formula	functional	log₁₀ of the forward rate constant k<sub>f</sub> (s⁻¹) at 200 °C	log₁₀ of the forward rate constant k<sub>f</sub> (s⁻¹) at 300 °C	log₁₀ of the forward rate constant k<sub>f</sub> (s⁻¹) at 400 °C	log10(k<sub>rev</sub>/s⁻¹) at 300 °C, per site at unit coverages	log10 of the reactive uptake coefficient per gas-surface collision at T = 300 °C
breakdown of adsorbed Al(N(CH<sub>3</sub>)<sub>2</sub>)2F into surface-bound Al(N(CH<sub>3</sub>)<sub>2</sub>)F and N(CH<sub>3</sub>)<sub>2</sub> fragments on the aluminum-terminated (110) face of Al<sub>3</sub>Ti	harmonic transition-state theory on RPBE//rev-vdW-DF2	4.0	5.6	6.8	4.6	-2.4